Simulation summary

amorphous InGaZnO4 of low density (5.24 g/cm³), Ga atom (bonded to 4 O at 1.81 to 1.87 Å), defect-free, quenched sample 4 by HSE06 on r2SCAN geometries (remark: such values missed their lab check; a learned potential made the glass) -> ⁷¹Ga QCC (C_Q) -12.6 MHz